Computed values

With HSE06, we obtain for a neutral In-on-Ga antisite (next to 4 N) in In3Ga3N4As2 [Cm] (36-atom cell) a density of states within about 0.4 eV of the Fermi level of 0.052 states/eV per atom.
With r2SCAN+SOC, we obtain for a W substitutional on Ti in Ti6N [C2/m, no. 12] (1 in 24) (remark: doubtful: it includes the strain energy of another functional's geometry) a substitution energy of 0.82 eV.
With sX-LDA, we obtain for Fr3FeF6 [Fm-3m, no. 225] a magnetic moment of 0.50 μB/atom.
With SevenNet-l3i5 (machine-learned potential), we obtain for the neutral Ni vacancy in Co5Ni2Al7 [P-1, no. 2] (28-atom cell, from the pure elements) a formation energy of 0.97 eV.
With PBEsol, we obtain for a Pb substitutional on In in TiAuIn2 [P4/mmm, no. 123] (1 in 16) a density of states within about 0.4 eV of the Fermi level of 0.535 states/eV per atom.
Calculations on the neutral Co vacancy in SrCo3B2 [P6/mmm, no. 191] (36-atom cell, from the pure elements) with r2SCAN+rVV10 yield a formation energy of 2.09 eV.
Calculations on Mn2IrAl [F-43m] with r2SCAN yield a volume of 14.2 Å³/atom.
With PBEsol+D3(BJ), we obtain for the (100) surface of Hg4ZnSe4Te [Imm2] (8.6 Å film) (remark: doubtful: it includes the strain energy of another functional's geometry) a surface energy of 0.47 J/m2.
With N12, we obtain for the (001) surface of Fe8Al2Si [C2/m] (15.8 Å film) (remark: doubtful: it includes the strain energy of another functional's geometry) a surface energy of 2.98 J/m2.
With LDA, we obtain for a Zr substitutional on U in U2PtC2 [I4/mmm, no. 139] (1 in 10) a density of states within about 0.4 eV of the Fermi level of 1.761 states/eV per atom, a spin polarisation near the Fermi level of 39.78 %, a net spin moment of the cell of 8.489 μB and a largest spin moment on one atom of 0.781 μB.
With MACE-MPA-0+D3(BJ) (machine-learned potential), we obtain for ordered In0.5Ga0.5Se [Pmm2, no. 25] a formation energy of -0.53 eV/atom.
With HISS, we obtain for the (100) surface of SrPd2Au4 [I4/mmm] (3.5 Å film) a computed band gap of 0.00 eV.